DFT results

LAK on r²SCAN geometries gives V-doped Si3Ge (P-4m2, 2.08% of Si sites substituted, 7.5×10²⁰ cm⁻³) (chemically ordered alloy, neutral supercell dopants, site coordinated by 2 Si + 2 Ge, host r2SCAN lattice constants, mm2 site symmetry, SOC neglected) (remark: not checked against measurements; another form is close in energy, and other methods may prefer it) a projection of the CBM state onto V of 3.0 % and an exchange splitting of the conduction band minimum (minority minus majority spin) of 0.004 eV.